First-principles data

Task: estimate the r²SCAN+rVV10 result for Al₃Y₆O (Cmc2₁, #36).
Answer: atomic volume 25.4 Å³/atom

Q: What does DFT (r2SCAN) give for the (110) surface of AgCuZnSnTe4 (I-4)?
A: The surface energy per unit area is 0.37 J m⁻².

Task: estimate the DFT (r2SCAN) result for TiZr₃Sr₄O₁₂ (P1̄, #2).
Answer: atomic volume 13.4 Å³/atom

Task: estimate the a hydrogen-like model (on r²SCAN+rVV10's band mass) result for a P interstitial (Pᵢ) in PdSr₃As₂ (Pnma, #62) (remark: a hydrogen-like estimate).
Answer: acceptor ionization energy ΔEA from the valence band edge 0.02 eV and deepest defect transition level, from the nearer of the VBM and CBM 0.02 eV

Task: estimate the r²SCAN+rVV10 result for TcNb₁₅In₁₆O₄₈ (R3, #146) (no spin).
Answer: atomic volume 15.6 Å³/atom

Q: What does DFT (r2SCAN) give for the (2-1-13) surface of Sc8ZrN6 (R-3)?
A: The WF is 3.00 eV.

Task: estimate the RPBE result for the (110) surface of Mo2PtAs (C2/m) (slab: large).
Answer: RPBE-calculated nitrogen adsorption energy ΔE_N* -0.39 eV, RPBE-calculated oxygen adsorption energy ΔE_O* -0.72 eV and RPBE adsorption energy of N relative to that of O 0.326 eV

Task: estimate the DFT (r2SCAN) result for Cu₆Ni (R3̄m, #166).
Answer: net magnetization 0.00 Bohr magnetons per atom

Q: What does r²SCAN+rVV10 give for Cu₂GeTeS₂ (Cc, #9)?
A: The ρ_calc is 5.26 g/cm^3, the energy above the lowest-energy combination of other phases is 63 meV/atom and the E_coh is 3.76 eV per atom.

Q: What does r²SCAN+rVV10 give for the (105) surface of CuHg2AlS4 (I-4)?
A: The surface energy per unit area is 0.60 J m⁻².

Task: estimate the hybrid DFT (HSE06) result for Al₄CdAs₄Se (R3m, #160).
Answer: calculated VBM–CBM gap 2.22 eV

Q: What does HSEsol give for Al₁₆BiPb₇Te₃₂ (I422, #97)?
A: The calculated VBM–CBM gap is 0.00 eV.

Task: estimate the r²SCAN+rVV10 result for Ga₄HgSb₄Te (Cm, #8).
Answer: net magnetization 0.00 Bohr magnetons per atom

Task: estimate the the study of doping limits (r²SCAN, against HSE06's band edges) result for rock-salt strontia (Fm3̄m, #225).
Answer: p-type doping limit above the VBM 0.19 eV and n-type doping limit below the conduction band minimum -0.35 eV

Q: What does DFT (r2SCAN) give for parkerite-type Bi₂Pd₃Se₂?
A: The ΔHf is -0.38 eV per atom.

Task: estimate the r²SCAN+rVV10 result for Ni₃Ta₄ (P6/mmm, #191).
Answer: calculated VBM–CBM gap 0.00 eV

Task: estimate the DFT (r2SCAN) result for AgZr₂Mg₂ (I4/mmm, #139).
Answer: ΔHf -0.10 eV per atom

Q: What does r²SCAN+rVV10 give for CdGaSbS (R3m)?
A: The ΔHf is -0.48 eV per atom.

Task: estimate the the study of a molecule's splitting in DFT (r²SCAN, on a path from the gas that only a learned potential relaxed) result for a (130)-oriented Ti₆NiN₄ surface (Cmcm, #63) (remark: on (130)).
Answer: activation barrier Ea for dissociative adsorption of H₂O(g) calculated with the r2SCAN functional 0.00 eV

Q: What does r²SCAN+U+rVV10 give for SnMn₇Ba₁₆I₄₈ (P1̄, #2)?
A: The atomic volume is 40.2 Å³/atom.

Q: What does DFT (PBEsol) give for MnAl2 (I4/mmm)?
A: The ΔHf is -0.20 eV per atom.

Q: What does DFT (r2SCAN) give for CeRu4P12 (Im-3)?
A: The ρ_calc is 5.80 g/cm^3, the energy above the lowest-energy combination of other phases is -16 meV/atom and the E_coh is 4.88 eV per atom.

Q: What does r²SCAN+rVV10 give for 3R-CuYO₂?
A: The STH level depth is 0.65 eV and the stabilisation energy of the self-trapped hole relative to the delocalised hole is 0.15 eV.

Task: estimate the DFT (r2SCAN) result for the (100) surface of Er3InN (Pm-3m).
Answer: surface energy per unit area 1.25 J m⁻²